Computed values

- otherwise clean AlN(10-10) surface, reaction Ga(CH3)3(g) + NH2* → NH(Ga(CH3)2)* + CH4(g) (exchange with a surface group; the two bonds swap partners) at a surface Al atom, co-adsorbed H on an adjacent N, slab supercell with 1.23 nm² surface area per side: HSE06-D3(BJ)//r2SCAN+rVV10 (remark: not checked against measurements; other bonds change too; the reference surface relaxed to a lower form; the surface rearranged as it relaxed) activation barrier relative to an intermediate 1.85 eV, apparent activation energy (TS relative to the separated reactants) -1.45 eV, reverse barrier height with respect to an intermediate 1.79 eV
- clean diamond(001)-(2×1) surface, neutral As atom on C's site, 1.01 nm² simulation cell: r2SCAN+rVV10 (remark: this method missed its lab check; a carrier lies partly on the slab's underside; includes a rearrangement of the surface; its electronic state is in doubt; the reference's carrier lies at the surface, so it depends on that one's depth) segregation energy from layer 9 to the surface layer, negative if favorable -9.03 eV, segregation energy to the 3rd atomic layer from the 9th, under a dimer row (negative = energetically favored) -1.46 eV
- 4H-SiC, Ga_Si-Hᵢ, 4H structure, charge state 0, at the silicon site coordinated by 4 carbon atoms at 1.89 to 1.90 Å: r²SCAN (remark: such values missed their lab check) C 1s XPS binding energy shift from the pristine host (initial-state approximation, one atom 1.7 Å away from the defect center) 0.50 eV, C 1s XPS binding energy shift from the pristine host (initial-state approximation, one atom 1.9 Å away from the defect center) -0.18 eV, average change in carbon 1s binding energy from its perfect-crystal value for 2 atoms 2.4 Å from the defect center (initial-state approximation) -0.21 eV, average change in silicon 2p binding energy from its perfect-crystal value for 2 atoms 2.8 Å from the defect center (initial-state approximation) 0.04 eV, initial-state Si 2p core-level binding energy shift relative to the pristine crystal, averaged over 2 atoms at 2.9 Å from the defect center (lower value of 2 inequivalent site types at that distance) -0.08 eV, initial-state ΔEB(Si 2p) w.r.t. perfect crystal (one atom at r = 2.9 Å from defect center, higher-valued of 2 site types at this r) 0.22 eV
- (101) surface of α-cristobalite SiO₂ with 4.9 Q³ silanols/nm², band of the bend of OH bonded to Si (mixed with the Si-O stretch of OH bonded to Si; motion of the slab's own bonds; one mode per cell) at the reacting site before the step O-SiMe3* + ZrCp(NMe2)3 → O-Zr(C5H5)(NMe2)2* + SiMe3(NMe2) (earlier: SiMe3(NMe2) binds at O-H and loses NMe2 as HNMe2), slab model with a cell area of 1.6 nm²: rev-vdW-DF2 (remark: not checked against measurements) infrared band strength per cell for out-of-plane polarisation 4.7 km/mol
- otherwise H-covered Si(001)-2×1 whose top layer is Ge, band of the antisymmetric Ge-Si stretch of SiH2 bonded to two Ge (one mode per cell) at the reacting site before the step SiH2* → Si* + H2(g) (bridging the two atoms of one dimer (Ge and Ge)), slab model with a cell area of 2.4 nm²: r2SCAN+rVV10 d_avg of the bonds involved in the stretching mode 2.337 Å, Cartesian IFC between the bonded atoms in the bond direction 9.4 eV/Å²
- Ir_6 cluster on the clean m-WO₃(001) surface, without surface reaction: r2SCAN+rVV10 (remark: this method missed its lab check) flat-lying to heaped or upright conversion energy -2.11 eV
- a-InGaZnO₄ at a low density of 5.24 g/cm³, O atom (neighbours Zn at 1.90 Å (which has 4 O), In at 2.04 Å (4 O), In at 2.15 Å (5 O); 2.36 Å from the defect) at an O vacancy with one H 4.1 Å away (charge 0; as H on metal; the missing O was bonded to 2 In and 1 Zn; the metals nearest to the vacant site are In at 1.8 Å, In at 1.9 Å, Zn at 2.2 Å, Zn at 2.5 Å and In at 3.5 Å): r²SCAN (remark: a learned potential made the glass; this form is never the stable one in HSE06) s-projected atomic spin population (PAW sphere) 0.005 electrons, p contribution to the atom's net spin in its projector augmented-wave (PAW) sphere 0.081 electrons
- AuAl2 (Fm-3m), Ni migration by the vacancy mechanism, on Al's site, paired with a vacancy of Al: PBEsol on r2SCAN geometries (remark: not checked against measurements) vacancy–solute binding energy, positive for attraction 0.30 eV